Calculated properties

We ran HSE06 hybrid DFT on Al on the In site (Al_In) in antiperovskite Ni₃InN (1 in 8) and found that its substitutional energy is -0.59 eV.
We ran HSE06 hybrid DFT on Te substituting for As (site 1 of 3) in SrPt4As6 [C2/c] (1 in 24) (remark: doubtful: it includes the strain energy of another functional's geometry) and found that its substitutional energy is 0.86 eV.
When Ir on the Si site (Ir_Si) in FeSi₂ [P4/mmm, #123] (1 in 16) is calculated with r2SCAN meta-GGA, the substitutional energy is 0.56 eV.
When Mn on the Ti site (Mn_Ti) (next to 1 Rh, 1 Ta and 9 Ti) in Ti₈Ta₂Rh [P1̄, #2] (1 in 24) is calculated with PET-OMat-S (machine-learned potential), the substitutional energy is -0.15 eV.